formula & space group & case & functional & remark & calculated bandgap energy [eV] \\
\hline
InPS2Se2 & C2 & (100) surface, 8.8 Å film & hybrid DFT (HSE06) & - & 2.51 \\
ordered Cd0.5Zn0.5S & Cm & - & DFT (PBEsol) & - & 1.28 \\
Rb5TlCl2Br4 & Cm & - & hybrid DFT (HSE06) & - & 4.94 \\
ordered Hf0.6Ti0.4S0.8Se1.2 & Cm & - & DFT (r2SCAN) & - & 0.30 \\
YPt2Sn & P63/mmc & (10-10) surface, 3.9 Å film & r2SCAN+rVV10+SOC & - & 0.00 \\
BaMg2AgZn & I4mm & (100) surface plane, 6.8-Å-thick slab & hybrid DFT (HSE06) & - & 0.00 \\
Cu5Al & - & thin (10-10)-oriented layer, ~8 Å thick ({11-20} of the parent hexagonal lattice), outermost Cu replaced by Ru & hybrid DFT (HSE06) & - & 0.00 \\
Y3RhNi & P21/m & (010) surface plane, 7.9-Å-thick slab & HISS & - & 0.00 \\
Ta2Rh3 & Fdd2 & (010) surface plane, 9.8-Å-thick slab & hybrid DFT (HSE06) & - & 0.00 \\
LaCdIn2Al4 & P4/mmm & - & hybrid DFT (HSE06) & - & 0.00 \\
CrRu5Al4 & P4/mmm & (110) surface plane, 4.2-Å-thick slab & DFT (r2SCAN) & doubtful & 0.00 \\
KAgInCl6 & C2 & - & hybrid DFT (HSE06) & - & 0.00 \\
Nb8Mo & I4/mmm & (100) surface, 9.8 Å film & DFT (r2SCAN) & - & 0.00 \\
WPd5Cu4 & P4/mmm & - & LDA (VWN) & - & 0.00 \\
KPtF6 & R-3m & (11-20) surface, 3.8 Å film & DFT (r2SCAN) & - & 0.00 \\
Mg2NiS3O & Amm2 & - & DFT-LDA & - & 0.00 \\